First-principles data

We ran LAK with a full core hole on r2SCAN geometries on an O atom (of a hydroxyl; neighbours In at 2.13 Å (which has 6 O), In at 2.17 Å (6 O); H at 0.980 Å; 0.98 Å from the defect) at interstitial H (charge +1; as a hydroxyl; nearest metals Ga at 2.4 Å, In at 2.5 Å, Ga at 2.6 Å, In at 2.7 Å and Ga at 2.8 Å) in a-In-Ga-O (cation ratio In:Ga = 1:2) (broadening = 1 eV, energy calibrated to expt. ZnO peak) (remark: such values missed their lab check; a learned potential made the glass) and found that its X-ray absorption onset E_onset at the O K edge (0.25 Mb criterion) is 533.23 eV, its spectral centroid E_c of the oxygen K-edge absorption in the range 528 to 548 eV is 539.10 eV, its O K-edge NEXAFS peak position (1st of 2) is 536.1 eV and its energy position of oxygen K-edge XANES peak 2 of 2 is 538.8 eV.